Computed values

According to r2SCAN ΔSCF on r2SCAN+rVV10 geometries, a Si atom (bonded to 4 F) of intact adsorbed SiF4 on fluorinated (-111) surface of monoclinic HfO2 with 18.3 F atoms per nm² (at a coverage of 0.76/nm²) (remark: not checked against measurements; the surface is metastable, as it has a lower form) has an EB(Si 2p3/2) − EB(Si 2p3/2 of Si bonded to 4 F in gas-phase SiF4) of -0.28 eV, an initial-state contribution to the silicon 2p3/2 chemical shift from silicon with 4 bonded fluorine neighbours in SiF4 vapour of 0.83 eV and a core-hole screening part of the Si 2p3/2 CLS relative to Si coordinated to 4 F in an isolated SiF4 molecule of -1.11 eV.